ZrH$_2$Si$_2$O$_5$ (C2, monoclinic) was studied in r²SCAN+D4 (remark: without LO-TO splitting), where its top optical phonon equals 2226 cm-1.

Within r²SCAN, RbKO (P$\bar{4}$3m, cubic) (remark: without LO-TO splitting) is found to have a top optical phonon of 299 cm-1.

CdCl2-type NiCl2 (R-3m) was studied in PBE+U+D3 (remark: without LO-TO splitting), where its top optical phonon equals 276 cm-1.

Within PBE+U, BeFeF$_4$ (I$\bar{4}$, tetragonal) (remark: without LO-TO splitting) is found to have a top optical phonon of 746 cm-1.